DFT results

crystal & space group & system & functional & remark & result \\
\hline
gas-phase reaction MoH2Cp2 + HOSiH2OSiH2OH → MoH(OSiH2OSiH2OH)Cp2 + H2 & - & path: proton relay through the neighboring OH; second reactant: a molecular model of a pair of neighbouring silanols; surface modeled: silica & transition-state theory with Eckart tunneling on r2SCAN-D4//ωB97X-D3(BJ) & not checked against measurements; the direct proton transfer may be lower & log10(k∞/cm³ molecule⁻¹ s⁻¹) at 100 °C -36.4; log10(k∞/cm³ molecule⁻¹ s⁻¹) at 200 °C -32.2; log10(k∞/cm³ molecule⁻¹ s⁻¹) at 300 °C -29.4; log10(k∞/cm³ molecule⁻¹ s⁻¹) at 400 °C -27.4 \\
adsorbate-free Al (111) facet & - & surface Al atom (bonded to 6 Al, and to C of the adsorbate; 0.6 Å above the adsorbate-free surface's top heavy atom) beside reacted ZnEt2 (split into C2H5Zn (on Al) and C2H5 (on Al)), at a coverage of 0.91/nm² & r2SCAN ΔSCF on r2SCAN+rVV10 geometries & its lab check passed, but had no case like this; other products may be lower & Al 2p3/2 core-level binding energy (CLBE, Fermi-level reference, aligned to one measured peak) 72.51 eV; Al 2p3/2 CLS relative to the substrate component -0.14 eV; initial-state Al 2p3/2 chemical shift referenced to the substrate signal -0.21 eV; Al 2p3/2 XPS shift due to final-state effects, measured from the substrate's own peak 0.07 eV \\
polar Pca2_1 Hf0.5Zr0.5O2(001) slab between the (110) faces of two molybdenum electrodes shorted together & - & 8 cation planes thick, ordered alloy, bcc Mo strained to fit the film, single domain, polarization counted from cubic fluorite, with Si in place of all the outermost cations at its top interface, polarized away from the top interface & PBEsol on r2SCAN+rVV10 geometries & not checked against measurements & out-of-plane internal field E_int in the film (positive if parallel to the polarization) -0.2 MV/cm \\
Si2H6 adsorbed on Si-terminated IrSi(011) (axes b < a < c) & - & - & detailed balance with unit sticking on optB88-vdW//rev-vdW-DF2 & the same calculation in rev-vdW-DF2 missed its lab check on binding energies; some starts fell apart, so it may be short-lived & base-10 logarithm of the desorption rate constant in s⁻¹ at 200 °C 10.9; base-10 logarithm of the desorption rate constant in s⁻¹ at 300 °C 11.6; base-10 logarithm of the desorption rate constant in s⁻¹ at 400 °C 12.1 \\
Mo(321) with adsorbed BH2Cl & - & - & detailed balance with unit sticking on rev-vdW-DF2 & this method missed its lab check on binding energies; some starts fell apart, so it may be short-lived & base-10 logarithm of the desorption rate constant in s⁻¹ at 200 °C -10.8; base-10 logarithm of the desorption rate constant in s⁻¹ at 300 °C -5.9; base-10 logarithm of the desorption rate constant in s⁻¹ at 400 °C -2.6 \\
unsupported 6-cation-layer slab model of the rutile (P42/mnm) SnO2 (100) surface & - & 2×1 surface unit cell, area 30 Å², HF adsorbed on both sides, 2 on each & r2SCAN+rVV10 & the same calculation in HSE06 missed its lab check; sensitive to the arrangement of H; the k-mesh can miss a band edge & ionization energy from the bulk VBM averaged over both surfaces 8.44 eV \\
w-Al0.75Sc0.25N:La with La at 4.17% of cation sites & - & cell and ions relaxed to zero stress, single Al34Sc12La2N48 SQS cell & HSE06 & not checked against measurements & a-axis lattice parameter 3.254 Å; unit-cell edge c 5.058 Å \\
ZnGaInO4 & P2/m & Rh_Ga, cation-ordered structure, total magnetic moment 2 μB for q = 0 and 1 μB for q = -1 & DD-r2SCAN & such values missed their lab check & ΔE_rel at q = 0, initial geometry q = -1 1.05 eV; Huang–Rhys factor S for relaxation in charge state 0 from the geometry of charge state -1 37; effective mode energy in charge state 0, one-dimensional 0/-1 configuration coordinate 24 meV; ΔE_rel at q = -1, initial geometry q = 0 1.05 eV; Huang–Rhys factor S for relaxation in charge state -1 from the geometry of charge state 0 37; effective mode energy in charge state -1, one-dimensional 0/-1 configuration coordinate 24 meV \\
amorphous Si3N4 surface with 4.3 NH2 nm⁻² and 4.3 NH nm⁻² & - & reaction N-H* + AlEt3 → N-AlEt2* + C2H6 (AlEt3 = triethylaluminium), in-plane cell area 1.16 nm² & rev-vdW-DF2//r2SCAN+rVV10 & r2SCAN+rVV10 missed its lab check on barriers; its edge-sharing tetrahedra may be unusually reactive; one patch of a glass that a learned potential made; the slab has a lower form & transition-state energy relative to the adsorbed state 0.94 eV; ETS relative to the separated reactants -0.68 eV \\
Al(N(CH3)2)(CH3)* decomposition to Al(N(CH3)2)* and CH3* on aluminum-terminated Al3Ti(110) & - & - & RPBE//rev-vdW-DF2 & this method puts whole depositions too far uphill & ΔE_rxn (species adsorbed separately) 0.91 eV \\
Al3NiY3Ge2 & P-62m & r2SCAN lattice parameters and atomic positions & LAK & - & ρ₀λ product along a (constant mean free path approximation) 19.3 ×10⁻¹⁶ Ω m²; (ρ₀λ)_c, constant mean free path 32.2 ×10⁻¹⁶ Ω m²; ρ×λ figure of merit (constant mean free path, from the isotropic average of the conductivity tensor) 22.3 ×10⁻¹⁶ Ω m² \\
reaction [RuF5]2(g) + 14 SiH2Cl2(g) → Ru2Si3(s) + 5 SiCl2F2(g) + 6 SiHCl3(g) + 11 H2(g) & - & - & ωB97M-V with measured sublimation enthalpies and rev-vdW-DF2's formation energy of the solid & this method missed its lab check & reaction enthalpy ΔH at T = 298 K -26.77 eV \\
S at an Al site of the [001] Σ5 (310) symmetric tilt grain boundary in θ-CuAl2 & - & 1 solute atom per 0.91 nm² & r²SCAN & not checked against measurements & Rice-Wang change in work of separation per solute atom, solute at its most stable site on either fracture surface (negative if embrittling) -1.09 eV; Δ(2γ_int), solute at its most stable site on either fracture surface -0.19 J/m²; FS segregation energy of the solute from a substitutional site in bulk CuAl2, minimum-energy site on either fracture surface (negative = bound) -2.11 eV \\
a rearranged form of bare β-Ga2O3(010), after replacing 5.1 O per nm² by S & - & 1.37 nm² cell & r2SCAN+rVV10 & - & average Bader charge on added S atoms coordinated to 2 Ga -0.88 e; ⟨d(S–Ga)⟩ for added S bonded to 2 Ga 2.216 Å \\
hexagonal GaN & - & S_N, defect charge of +1 & HSE06 & - & on-site spring constant k_min of sulfur in the most compliant direction 16.5 eV/Å²; intermediate principal on-site spring constant k_mid of sulfur 16.5 eV/Å²; on-site spring constant k_max of sulfur in the direction of greatest stiffness 16.7 eV/Å² \\
cation-codoped polar orthorhombic ZrO2 containing Ga (3.12% of cation sites) and Nb (3.12% of cation sites) & - & stress-free, one Zr30GaNbO64 SQS, monodomain, 1 = long axis, 3 = polarization direction with fluorite as the nonpolar reference & LDA & not checked against measurements & C11 382 GPa; C22 384 GPa; C33 373 GPa; C23 129 GPa; C13 121 GPa; C12 154 GPa \\
a 6-atom Fe cluster on monolayer MoS2 & - & lowest form found, unreacted with the surface & rev-vdW-DF2 & the same calculation in r2SCAN+rVV10 missed its lab check; rests on an intact structure that is metastable against reacting with the surface & detachment energy of one atom to an isolated adatom 1.50 eV; E_4 + E_2 − EN (adsorbed clusters, N the total number of atoms) 2.10 eV; E_3 + E_3 − EN (adsorbed clusters, N the total number of atoms) 2.87 eV \\
TS1 (Ge(OH)3-OGe(OH)3 + HCl, Ge–O cleavage, GeO2 cluster model, aq.) & - & 3 further explicit waters, etchant at 1 mol/L, its parts already together, associative path; at this point: Ge-Cl forms & ωB97M-V/SMD//B3LYP-D4 & - & bond order (Wiberg) of the Ge–O linkage to the departing fragment 0.70; central Ge atomic charge (IAO) 1.71 e; IAO atomic charge on the departing O atom -0.93 e; Wiberg index of the developing Ge···Cl bond 0.23 \\
gaseous silicon tetraiodide (SiI4) & - & Si atom (bonded to 4 I), isolated molecular species & PBEsol ΔSCF on r2SCAN+rVV10 geometries & - & EB(Si 2p3/2) (E_vac = 0, calibrated to one experimental line) 108.71 eV; Si 2p3/2 binding energy shift relative to Si bonded to 4 H in gas-phase SiH4 1.61 eV \\
AlMe2(OiPr) adsorbed on Si0.5Ge0.5(100)-(2×1), with one H on each dimer atom & - & not dissociated, surface concentration 0.82E14 cm-2 & HSE06-D3//r2SCAN+rVV10 & not checked against measurements; one random arrangement of the alloy; counts from the monomer, though the vapour can be largely dimers; at best metastable, as a reacted form is lower in r2SCAN+rVV10 & adsorbate binding energy Eb (more negative = stronger binding) -0.74 eV \\
hydroxylated wurtzite ZnO(0001), with 5.6 bridging OH per nm² & - & etch step *Zn + *OH + HF(g) → *Zn-F + H2O(g) (HF turning OH into H2O), 1.08 nm² slab cell & transition-state theory on RPBE//r2SCAN+rVV10 & not checked against measurements; a higher saddle may lie on the way; the polar slab has an unscreened field; the products lie above the transition state; the saddle covers only a later part of the step & log10 of the rate constant of crossing the barrier in s⁻¹ from the start of the path, 25 °C 9.1; log10 of the rate constant of crossing the barrier in s⁻¹ from the start of the path, 250 °C 10.8; log10 of the rate constant of crossing the barrier in s⁻¹ from the start of the path, 600 °C 11.7 \\
non-crystalline Al2O3 & - & reaction Al-O + H2 → Al-H + H-O of one molecule with one Al-O bond, at the bond with the lowest TS energy found & r2SCAN+rVV10 & barely checked against measurements; a learned potential made the glass; probably about 0.2 eV too low, to judge by coupled cluster on molecules; the search is unsure in glasses with a metal & activation energy relative to the molecule's lowest-energy state next to the bond 0.29 eV \\
the gas-phase reaction GaI3 + HF → GaFI2 + HI & - & - & ωB97M(2)//PBE0-D3(BJ) & not checked against measurements; the saddle lies below the separated products; the barrier from the reactants' complex may be much higher & single-step enthalpy of the transition state relative to separated reactants at 298 K 38.1 kJ mol⁻¹ \\
amorphous In-Zn oxide (In:Zn = 1:2) & - & In atom (bonded to 5 O; to 6 O without the defect; 2.38 Å from the defect) at an O vacancy (charge +2; the missing O was bonded to 1 In and 3 Zn; nearest metals Zn at 2.0 Å, Zn at 2.2 Å, In at 2.4 Å, Zn at 2.7 Å and Zn at 3.3 Å) & LAK on r2SCAN geometries & such values missed their lab check, which had only other elements; a learned potential made the glass; includes a lasting rearrangement of the glass & ¹¹⁵In quadrupole coupling C_Q (eQV_zz/h) 286 MHz \\
gas-phase bond fission of TiClBr yielding TiCl + Br & - & - & CCSD(T)//ωB97X-D3(BJ) & not checked against measurements & BDE at 0 K 4.49 eV \\
adsorbate-free W (110) facet & - & C atom (bonded to 3 H and C, and to W of the surface; one of 2 alike) of intact adsorbed acetylacetone (enol), at a coverage of 0.88/nm² & RPBE ΔSCF on r2SCAN+rVV10 geometries & its lab check passed, but had no case like this & C 1s core-level binding energy (CLBE, Fermi-level reference, aligned to one measured peak) 284.97 eV \\
dissociative electron attachment to gas-phase GaCl(NH2) producing GaCl⁻ and NH2 & - & - & CCSD(T)//ωB97X-D3(BJ) & not checked against measurements & thermodynamic threshold (T = 0 K) 1.17 eV \\
gaseous (COF)2 & - & name: oxalyl fluoride & ωB97M-V//ωB97X-D3(BJ) & - & cation relaxation energy (E_relaxed − E_neutral geometry) -0.45 eV; energy of the optimised anion relative to the vertically formed anion -0.65 eV \\
breaking of the Si-N bond by HF2⁻(aq) in SiN_x modeled as the cluster Si(NH2)F2-NH2 & - & plus 3 explicit H2O, etchant conc. 1 M, proceeding associatively & LC-ωPBE-D3(BJ)/SMD//B3LYP-D4 & this method missed its lab check; ωB97M-V's Si-N barriers are far below those from measured etch rates & Gibbs free energy barrier at 25 °C (largest rise from the reactants or any preceding minimum) 43.6 kJ mol⁻¹; log10 of the per-bond transition state theory rate in s⁻¹ at 25 °C in 1 M etchant 5.2 \\
TiSi2 & Cmcm & jump of one matrix titanium atom into an adjacent vacant titanium site, 3.53 Å hop along (1, 0, 0) in fractional coordinates & LAK + a wind-force scattering model & the same calculation in r2SCAN missed its lab check; its sign is often wrong in transition metals & K (= Z*w·ρ, j ∥ jump direction, negative along the electron flow) -378 uOhm cm \\
gas-phase dissociation RhMeCl → RhCl + CH3 & - & - & r2SCAN-D4//ωB97X-D3(BJ) & not checked against measurements & BDE at 0 K 2.21 eV \\
HF-mediated Ga–O bond scission in the Ga2O3 model cluster Ga(OH)2(H2O)-OGa(OH)2(H2O) in water & - & with 3 extra explicit water molecules and 1 M etchant, route where the new group first attaches to the metal & PBE0-D3(BJ)/SMD//B3LYP-D4 & this method missed its lab check; the metal has fewer neighbors than in many solids, so may react far more easily than its film; the metal may hold too few waters; ωB97M-V's barriers on metals are below measured ones; forms with a further bridge, which can be much lower, were left out & Gibbs free energy barrier at 25 °C (largest rise from the reactants or any preceding minimum) 35.8 kJ mol⁻¹; log10 of the per-bond transition state theory rate in s⁻¹ at 25 °C in 1 M etchant 6.5 \\